When C replacing O in Aurivillius-phase strontium bismuth tantalate in Cmc21, no. 36 (lattice site of multiplicity 8 and Wyckoff letter b, bonded to 1 Ta, bond lengths averaging 1.89 Å) is calculated with HSE, the minimum C–O interatomic distance in charge state +6 is 1.27 Å, the C off-site displacement, q = +6 is 1.28 Å, the minimum C–Ta interatomic distance in charge state -2 is 1.95 Å and the C off-site displacement, q = -2 is 0.22 Å. When a C interstitial defect in orthorhombic lead zirconate is calculated with r²SCAN, the minimum C–O interatomic distance in charge state +4 is 1.29 Å and the minimum C–O interatomic distance in charge state -2 is 1.47 Å. We ran HSE on interstitial C in beta-Ga2O3 in C2/m and found that its minimum C–O interatomic distance in charge state -1 is 1.31 Å and its minimum C–O interatomic distance in charge state -2 is 1.39 Å. We ran DD-RSH-CAM on C replacing Y in rhombohedral yttrium oxyfluoride and found that its minimum C–O interatomic distance in charge state -4 is 1.33 Å, its C off-site displacement, q = -4 is 2.03 Å, its minimum C–O interatomic distance in charge state -5 is 1.61 Å and its C off-site displacement, q = -5 is 2.27 Å. When C replacing Mg in orthorhombic MgZnO2 in Pmc21, no. 26 (atomically ordered alloy) is calculated with HSE (remark: this charge state isn't settled), the minimum C–O interatomic distance in charge state +2 is 1.42 Å, the C off-site displacement, q = +2 is 0.04 Å, the minimum C–O interatomic distance in charge state 0 is 1.29 Å and the C off-site displacement, q = 0 is 1.46 Å.